First-principles data

Calculations on LaMoN3 (space group No. 161) with DFT-r2SCAN yield a strongest infrared line of 290 cm-1, a strongest infrared line's intensity of 6342 km/mol, a total infrared intensity of 16161 km/mol and a highest polar longitudinal frequency of 824 cm-1.

Calculations on TiSnGeO6 (space group No. 163) with DFT-r2SCAN yield a strongest infrared line of 317 cm-1, a strongest infrared line's intensity of 3687 km/mol, a total infrared intensity of 10459 km/mol and a highest polar longitudinal frequency of 767 cm-1.

With DFT-r2SCAN, we obtain for α-NbO(PO4) a strongest infrared line of 1009 cm-1, a strongest infrared line's intensity of 5413 km/mol, a total infrared intensity of 10534 km/mol and a highest polar longitudinal frequency of 1227 cm-1.

Calculations on CsV3[BP2O8(OH)2]2·2H2O (space group C2/m) with r²SCAN+U and HSE06 yield a strongest infrared line of 3001 cm-1, a strongest infrared line's intensity of 7357 km/mol, a total infrared intensity of 43869 km/mol and a highest polar longitudinal frequency of 3515 cm-1.

With DFT-r2SCAN, we obtain for La3AuO6 (space group No. 10) a strongest infrared line of 260 cm-1, a strongest infrared line's intensity of 1400 km/mol, a total infrared intensity of 8129 km/mol and a highest polar longitudinal frequency of 660 cm-1.

With r²SCAN+rVV10 and r²SCAN, we obtain for Ba4P3 (space group Pbam) a strongest infrared line of 145 cm-1, a strongest infrared line's intensity of 592 km/mol, a total infrared intensity of 3565 km/mol and a highest polar longitudinal frequency of 268 cm-1.

Calculations on pyrochlore Y2Zr2O7 with DFT-r2SCAN yield a strongest infrared line of 331 cm-1, a strongest infrared line's intensity of 5418 km/mol, a total infrared intensity of 13266 km/mol and a highest polar longitudinal frequency of 694 cm-1.

Calculations on AgBi2SbS6 (space group No. 146) with r²SCAN+rVV10 and r²SCAN yield a strongest infrared line of 189 cm-1, a strongest infrared line's intensity of 1706 km/mol, a total infrared intensity of 6319 km/mol and a highest polar longitudinal frequency of 321 cm-1.

Calculations on Gd3FeO6 (space group No. 36) with r²SCAN+U and HSE06 yield a strongest infrared line of 301 cm-1, a strongest infrared line's intensity of 1272 km/mol, a total infrared intensity of 7818 km/mol and a highest polar longitudinal frequency of 671 cm-1.

Calculations on Cs3TaS4 (space group Pnma) with r²SCAN+rVV10 and r²SCAN yield a strongest infrared line of 415 cm-1, a strongest infrared line's intensity of 402 km/mol, a total infrared intensity of 1446 km/mol and a highest polar longitudinal frequency of 444 cm-1.

Calculations on CaCu3Sn4O12 (space group No. 204) with r²SCAN and HSE06 yield a strongest infrared line of 498 cm-1, a strongest infrared line's intensity of 3538 km/mol, a total infrared intensity of 13485 km/mol and a highest polar longitudinal frequency of 728 cm-1.

With DFT-r2SCAN, we obtain for CaGa4O7 (space group No. 15) a strongest infrared line of 478 cm-1, a strongest infrared line's intensity of 903 km/mol, a total infrared intensity of 6799 km/mol and a highest polar longitudinal frequency of 833 cm-1.

With DFT-r2SCAN, we obtain for Zr3SiO8 (space group No. 121) a strongest infrared line of 577 cm-1, a strongest infrared line's intensity of 4720 km/mol, a total infrared intensity of 14107 km/mol and a highest polar longitudinal frequency of 926 cm-1.

With DFT-r2SCAN, we obtain for AgSbF6 (space group No. 206) a strongest infrared line of 625 cm-1, a strongest infrared line's intensity of 845 km/mol, a total infrared intensity of 1421 km/mol and a highest polar longitudinal frequency of 674 cm-1.

With r²SCAN+rVV10 and r²SCAN, we obtain for Ca6Te5 (space group No. 12) a strongest infrared line of 181 cm-1, a strongest infrared line's intensity of 551 km/mol, a total infrared intensity of 2792 km/mol and a highest polar longitudinal frequency of 211 cm-1.

With DFT-r2SCAN, we obtain for YAlTeO6 (space group No. 163) a strongest infrared line of 535 cm-1, a strongest infrared line's intensity of 2326 km/mol, a total infrared intensity of 6887 km/mol and a highest polar longitudinal frequency of 792 cm-1.

Calculations on Cu2HfTe2S (space group No. 12) with DFT-r2SCAN yield a strongest infrared line of 270 cm-1, a strongest infrared line's intensity of 463 km/mol, a total infrared intensity of 867 km/mol and a highest polar longitudinal frequency of 307 cm-1.

With DFT-r2SCAN, we obtain for La2TeF4 (space group R-3m) a strongest infrared line of 168 cm-1, a strongest infrared line's intensity of 1140 km/mol, a total infrared intensity of 2748 km/mol and a highest polar longitudinal frequency of 421 cm-1.

With r²SCAN+rVV10 and r²SCAN, we obtain for Rb2ZnCl4 (space group No. 62) a strongest infrared line of 297 cm-1, a strongest infrared line's intensity of 118 km/mol, a total infrared intensity of 657 km/mol and a highest polar longitudinal frequency of 328 cm-1.

Calculations on Sr3(BO3)2 (space group No. 167) with DFT-r2SCAN yield a strongest infrared line of 1205 cm-1, a strongest infrared line's intensity of 3366 km/mol, a total infrared intensity of 7431 km/mol and a highest polar longitudinal frequency of 1329 cm-1.

With r²SCAN+U and HSE06, we obtain for Ca3Fe2Ge3O12 garnet a strongest infrared line of 681 cm-1, a strongest infrared line's intensity of 3271 km/mol, a total infrared intensity of 15223 km/mol and a highest polar longitudinal frequency of 800 cm-1.

Calculations on Zn3Te2Se (space group No. 9) with r²SCAN+rVV10 and r²SCAN yield a strongest infrared line of 183 cm-1, a strongest infrared line's intensity of 146 km/mol, a total infrared intensity of 916 km/mol and a highest polar longitudinal frequency of 229 cm-1.

Calculations on Sr5Mn5O13 (space group P4/m) with r²SCAN+U and PBEsol+U yield a strongest infrared line of 534 cm-1, a strongest infrared line's intensity of 6073 km/mol, a total infrared intensity of 26281 km/mol and a highest polar longitudinal frequency of 718 cm-1.

With DFT-r2SCAN, we obtain for Pr(OH)3 (space group P63/m) a strongest infrared line of 150 cm-1, a strongest infrared line's intensity of 1266 km/mol, a total infrared intensity of 2834 km/mol and a highest polar longitudinal frequency of 3805 cm-1.